[rVV10] Y₂ZrRh₃ (P3̄m1, #164): density of states within about 0.4 eV of the Fermi energy = 0.647 states/eV per atom
[hybrid DFT (HSE06)] AuAg2SiSe4 (I-42m), Al substituting for Si, 1 in 4: density of states within about 0.4 eV of the Fermi energy = 0.440 states/eV per atom